Computed values

| crystal | space group | case | theory | remark | result |
|---|---|---|---|---|---|
| metal-insulator-metal stack of monoclinic (010) HfO₂ with (001) TiN electrodes and an additional oxygen dose of 7.5 × 10¹⁴ atoms/cm² | - | added Al atom (bonded to 1 O at 1.83 Å and 4 N at 2.06 to 2.17 Å; in the electrode's outer plane) at Al on Ti's site (in the electrode's outer plane) in a stack | DFT-r2SCAN | one small model of the interface | ground-state atoms-in-molecules (AIM) charge on Al 2.54 e |
| adsorbate-free Ge(100) with tilted dimers in a p(2×2) arrangement | - | band of the umbrella of CH3 bonded to N (2 modes per cell) at the reacting site after the step SiMe3(NMe2) → SiMe3* + NMe2*, 1.3 nm² surface cell | DFT-PBEsol | the product may have lower forms | intensity-weighted average harmonic wavenumber 1368 cm^-1 |
| reaction Co(tmeda)Cl2(g) + 3 Al(C2H5)3(g) → CoAl(s) + 2 AlCl(g) + 11 C2H4(g) + 2 HCN(g) + 15/2 H2(g) | - | tmeda: tetramethylethylenediamine | r²SCAN+rVV10//rev-vdW-DF2 | this method missed its lab check, putting depositions too far uphill | electronic reaction energy ΔEr 16.76 eV; reaction free energy ΔG(T = 200 °C, pi = 1 bar for each gas) 2.30 eV; reaction free energy ΔG(T = 300 °C, pi = 1 bar for each gas) -0.22 eV; reaction free energy ΔG(T = 400 °C, pi = 1 bar for each gas) -2.73 eV |
| thermal ALD of TiSi films on a (210)-oriented, Si-terminated TiSi substrate (b < c < a) by successive exposures to TiBr₄ and SiH₂I₂ | - | doses: 10 Pa for 2 s then 100 Pa for 10 s, with 5 s purges | a mean-field microkinetic model on rev-vdW-DF2 (worse than guessing on published processes) | this model missed its lab check; some by-products' volatility is assumed; no growth of TiSi; that may be false, as this functional puts deposition too far uphill | net Si growth per cycle at 400 °C 0.18 atoms/nm²; net Ti growth per cycle at 400 °C 0.092 atoms/nm² |
| single Bi adatom at an A step (with a square microfacet) of Cu(111) | - | - | DFT-PBEsol | - | adatom energy at the step bottom relative to the terrace -0.866 eV |
| otherwise H-terminated Ge(110) | - | reaction F* + H* → HF(g) (recombinative desorption) at two bonded surface atoms (Ge-F and Sn-H), 1.36 nm² supercell | rev-vdW-DF2//r²SCAN+rVV10 | r2SCAN+rVV10 missed its lab check on barriers | reaction barrier 1.73 eV; reverse reaction barrier relative to the adsorbed product state 1.05 eV |
| monoclinic ZrO₂ | - | nearest-neighbor Vac_O–Al_Zr pair, charge 0, spin 1/2, on the O site with 3 Zr at a mean 2.09 Å, about C1 symmetry, nucleus: Zr with 6 O at 2.04 to 2.29 Å, 3.45 Å from the atom with the most spin | r²SCAN on HSE06 geometries | not checked against measurements | quadrupolar coupling constant of ⁹¹Zr -51.5 MHz |
| an extra S atom in amorphous W2N | - | mean over cells, without zero-point energy | RPBE on rescaled r²SCAN geometries | not checked against measurements; a site's energy may be too low, if the glass itself settled; the glass itself settled at a saddle, which makes this unsure; a cell of the glass isn't fully settled; the settled glass's own saddles weren't calculated, which makes the barrier unsure; a most stable site has a host atom moved to another place, and a lower one may have been missed; an unconverged hop may be higher; leaves out a cell with no converged saddle; for H in metallic glasses such barriers are mostly above the measured ones; a learned potential made the glass | diffusion activation energy 3.51 eV |
| amorphous In-Ga oxide (In:Ga = 2:1) | - | O atom (of a hydroxyl; neighbours In at 2.18 Å (which has 4 O), In at 2.23 Å (6 O), In at 2.32 Å (7 O); H at 0.980 Å; 0.98 Å from the defect) at interstitial H (charge -1; as a hydroxyl; nearest metals In at 2.6 Å, In at 2.8 Å, In at 2.8 Å, In at 2.8 Å and Ga at 2.8 Å) | LAK on r²SCAN geometries | such values missed their lab check; a learned potential made the glass; metals trap two of the electrons, and in HSE06 such forms are almost never as stable as charge +1; includes a lasting rearrangement of the glass | nuclear quadrupole coupling constant C_Q of ¹⁷O -6.18 MHz; quadrupolar asymmetry parameter ηQ 0.56 |
| interstitial N₂ in an amorphous In–Ga–Zn oxide with atomic ratio In:Ga:Zn = 1:1:2 | - | next to a void, where at charge 0 it settles as molecular N₂, both N atoms lacking metal bonds, Fermi level at the bottom of the conduction band, N₂ gas as the reference state | DFT-r2SCAN | a learned potential made the glass; not checked against measurements; without dispersion; one site in one model | charged-state formation energy (q = 0) 0.96 eV |
| TiSi₂ | Cmcm, no. 63 | interstitial Be (Beᵢ) diffusion, axes a < c < b | PBEsol on r²SCAN geometries | not checked against measurements | energy barrier for migration parallel to [001] 2.34 eV; activation energy for migration within the (010) plane 2.43 eV; Em (3D) 2.68 eV; dissolution energy of Be at the rate-limiting saddle point (reference: bulk beryllium) 4.06 eV |
| amorphous InGaZnO4 with 6.9 OH per nm² | - | band of the Si-H stretch of SiH2 bonded to two O (the lower in wavenumber of 2 such; one mode per cell) at the reacting site after the step O-H* + O-SiH3* → (O)2SiH2* + H2 (earlier: SiH3(NiPr2) binds at O-H and loses NiPr2 as HNiPr2), 1.2 nm² cell | DFT-PBEsol | such values missed their lab check in r2SCAN+rVV10; one small patch, and a learned potential made the glass; the product may have lower forms | harmonic frequency ω 2038 cm^-1 |